Calculated properties

compound	space group	case	functional	remark	result
Co2FePt	P4/mmm	-	LDA	-	near-Fermi-level density of states (DOS, window half-width ≈ 0.2 eV) 1.131 states/eV per atom; mean Fermi speed 2.972 10⁵ m/s; spin polarization P close to the Fermi level -42.30 %; largest local magnetic moment (spin contribution) 2.700 μ_B
AuLi2Zn	F-43m	-	LAK	-	near-Fermi-level density of states (DOS, window half-width ≈ 0.2 eV) 0.318 states/eV per atom; mean Fermi speed 9.598 10⁵ m/s
AsPdRu	F-43m	-	LDA (VWN)	-	near-Fermi-level density of states (DOS, window half-width ≈ 0.2 eV) 0.470 states/eV per atom; mean Fermi speed 6.138 10⁵ m/s
famatinite (Cu3S4Sb)	-	+2.4% (100) biaxial strain	PBEsol	-	near-Fermi-level density of states (DOS, window half-width ≈ 0.2 eV) 0.290 states/eV per atom; E(ε) − E(0) 5.462 meV/atom; mean biaxial stress (tension positive) 1.891 GPa
BaSrMg	Imma	on the lattice of BaCaMg	HSE06	-	near-Fermi-level density of states (DOS, window half-width ≈ 0.2 eV) 1.126 states/eV per atom
Heusler AlNi2V	-	-	r2SCAN	-	near-Fermi-level density of states (DOS, window half-width ≈ 0.2 eV) 0.830 states/eV per atom; mean Fermi speed 2.567 10⁵ m/s; unscreened plasma energy averaged over polarisation directions 3.546 eV; bulk resistivity × MFP, directional mean 11.24 10⁻¹⁶ Ω m²
AgCu2Pt	I4/mmm	-	HSE06	-	near-Fermi-level density of states (DOS, window half-width ≈ 0.2 eV) 0.194 states/eV per atom; mean Fermi speed 11.95 10⁵ m/s
AgMg4Sc	P4/mmm	-	PBEsol	-	near-Fermi-level density of states (DOS, window half-width ≈ 0.2 eV) 0.704 states/eV per atom; arithmetic mean of the Voigt and Reuss shear moduli 27.03 GPa; modulus of elasticity (Hill average) 68.47 GPa; single-crystal elastic constant C11 73.16 GPa; single-crystal elastic constant C12 38.92 GPa; single-crystal elastic constant C13 40.67 GPa
Ge3Si2Sn	P3m1	-1% (0001) biaxial strain	r2SCAN	-	near-Fermi-level density of states (DOS, window half-width ≈ 0.2 eV) 0.043 states/eV per atom; E(ε) − E(0) 2.733 meV/atom; mean biaxial stress (tension positive) -1.739 GPa
Ag3Al	Cmmm	-	PBEsol	-	near-Fermi-level density of states (DOS, window half-width ≈ 0.2 eV) 0.276 states/eV per atom; mean Fermi speed 9.763 10⁵ m/s; unscreened plasma energy averaged over polarisation directions 7.773 eV; bulk resistivity × MFP, directional mean 9.785 10⁻¹⁶ Ω m²
Ir5Re	Cmmm	-	r²SCAN+SOC	-	near-Fermi-level density of states (DOS, window half-width ≈ 0.2 eV) 0.747 states/eV per atom
Nb4Co3Ir	I4/mmm	-4.5% uniaxial strain along [110]	MGGAC	-	near-Fermi-level density of states (DOS, window half-width ≈ 0.2 eV) 0.953 states/eV per atom
CrFeV2	Fm-3m	-	vdW-DF	-	near-Fermi-level density of states (DOS, window half-width ≈ 0.2 eV) 0.543 states/eV per atom; mean Fermi speed 2.628 10⁵ m/s
CaInLa2N	P4/mmm	-	BLYP	-	near-Fermi-level density of states (DOS, window half-width ≈ 0.2 eV) 0.491 states/eV per atom
BInNiRh2	P4/mmm	-	PBEsol	doubtful: the average over energy may be far from the value at the Fermi level itself, and can even change the other way	near-Fermi-level density of states (DOS, window half-width ≈ 0.2 eV) 0.220 states/eV per atom
ScZr3	Pmm2	-	LDA	doubtful: the average over energy may be far from the value at the Fermi level itself, and can even change the other way	near-Fermi-level density of states (DOS, window half-width ≈ 0.2 eV) 0.981 states/eV per atom; mean Fermi speed 2.455 10⁵ m/s
La2PtAl	Amm2	-	AM05	-	near-Fermi-level density of states (DOS, window half-width ≈ 0.2 eV) 1.163 states/eV per atom; mean Fermi speed 2.400 10⁵ m/s
Y5SbAs4	Immm	-	LDA	-	near-Fermi-level density of states (DOS, window half-width ≈ 0.2 eV) 0.127 states/eV per atom
AsGeLa2Pd2	P-6m2	2 GPa	rev-vdW-DF2	-	near-Fermi-level density of states (DOS, window half-width ≈ 0.2 eV) 0.590 states/eV per atom
Cd2CoNi	P4/mmm	-	HSE06	-	near-Fermi-level density of states (DOS, window half-width ≈ 0.2 eV) 0.395 states/eV per atom; mean Fermi speed 4.904 10⁵ m/s; arithmetic mean of the Voigt and Reuss shear moduli 58.77 GPa; modulus of elasticity (Hill average) 152.3 GPa; single-crystal elastic constant C11 219.8 GPa; single-crystal elastic constant C12 46.22 GPa
LaPt2Si	R-3m	-	WC+SOC	-	near-Fermi-level density of states (DOS, window half-width ≈ 0.2 eV) 0.466 states/eV per atom; mean Fermi speed 5.571 10⁵ m/s
Co3Si	P63/mmc	-1.2% uniaxial strain along [0001]	HSE06	-	near-Fermi-level density of states (DOS, window half-width ≈ 0.2 eV) 0.475 states/eV per atom; E(ε) − E(0) 2.303 meV/atom; uniaxial stress σ (positive in tension) -5.955 GPa
WMoPt4	P4/mmm	+2.4% uniaxial strain along [001]	TPSS	-	near-Fermi-level density of states (DOS, window half-width ≈ 0.2 eV) 0.673 states/eV per atom; uniaxial stress σ (positive in tension) 7.252 GPa
AlCoIrZr	F-43m	-	HSE06	-	near-Fermi-level density of states (DOS, window half-width ≈ 0.2 eV) 0.199 states/eV per atom; spin polarization P close to the Fermi level 100 %; arithmetic mean of the Voigt and Reuss shear moduli 90.15 GPa; modulus of elasticity (Hill average) 232.1 GPa; single-crystal elastic constant C11 272.3 GPa; single-crystal elastic constant C12 136.3 GPa
AuZn5	P-62m	7.5 GPa	r2SCAN	-	near-Fermi-level density of states (DOS, window half-width ≈ 0.2 eV) 0.149 states/eV per atom
Nb5Ta4	P-3m1	fixed Ta4W5 cell	HSE06	-	near-Fermi-level density of states (DOS, window half-width ≈ 0.2 eV) 1.025 states/eV per atom
Al2InP2Sb	P3m1	-	r²SCAN+SOC	-	near-Fermi-level density of states (DOS, window half-width ≈ 0.2 eV) 0.087 states/eV per atom
AuLuSi	P6_3mc	fixed LaAuSi cell	PBEsol	-	near-Fermi-level density of states (DOS, window half-width ≈ 0.2 eV) 0.442 states/eV per atom; unscreened plasma energy averaged over polarisation directions 3.725 eV; ħω_p,ab 3.961 eV; ħω_p,c 3.202 eV; bulk resistivity × MFP, directional mean 19.20 10⁻¹⁶ Ω m²; ρ0λ within the basal plane 18.63 10⁻¹⁶ Ω m²
Al3Hf3IrSi2	P-62m	-	r2SCAN	-	near-Fermi-level density of states (DOS, window half-width ≈ 0.2 eV) 0.549 states/eV per atom
NiTa	P4/nmm	-	SCAN	-	near-Fermi-level density of states (DOS, window half-width ≈ 0.2 eV) 0.518 states/eV per atom; mean Fermi speed 4.744 10⁵ m/s
La2Y2Ge2O	I4/mmm	on the lattice of La2Y2Sn2O	LDA	doubtful: the average over energy may be far from the value at the Fermi level itself, and can even change the other way	near-Fermi-level density of states (DOS, window half-width ≈ 0.2 eV) 1.073 states/eV per atom
Nb2PdSi2	Immm	-0.75% uniaxial strain along [100]	r²SCAN-L	-	near-Fermi-level density of states (DOS, window half-width ≈ 0.2 eV) 0.341 states/eV per atom; E(ε) − E(0) 0.606 meV/atom; uniaxial stress σ (positive in tension) -1.591 GPa